DFT results

compound, space group, functional, Rashba parameter at the conduction band minimum (HSE06) [eV Å], overall uniaxial spin fraction at the conduction band minimum in HSE06 [%], HSE06+SOC band gap indirectness (E_dir − E_g) [eV], overall uniaxial spin fraction at the valence band maximum in HSE06 [%], valley splitting Δ_v of the valence band edge at the HSE06 level [meV]
LaSb3Te6, "R3m, no. 160", HSE06 with spin-orbit coupling, 4.06, 50, 0.00, 50, 0.000